1. Au3Cu(111) in Pm-3m, No. 221, 4.6 Å film: PBE+D3 (remark: doubtful: the k-mesh, or the interpolation on it, may be too coarse) density of states within about 0.2 eV of the Fermi level 0.313 states/eV per atom